orthorhombic VB (Pnma, orthorhombic)
functional: HSE
N(E) within ~0.4 eV of EF: 0.186 states/eV per atom
Voigt–Reuss–Hill shear modulus: 263.3 GPa
VRH-averaged elastic modulus E: 613.4 GPa
Poisson's ratio νH in the Hill approximation: 0.165
speed of sound (longitudinal, polycrystalline): 10.63 km/s
transverse acoustic velocity vT in polycrystalline form: 6.735 km/s

tetragonal FePd9Ag2 (P4/mmm, tetragonal)
functional: MS0
N(E) within ~0.4 eV of EF: 0.800 states/eV per atom
spin polarisation of the electronic states near the Fermi level: -23.40 %
maximum site-projected spin moment: 3.493 μB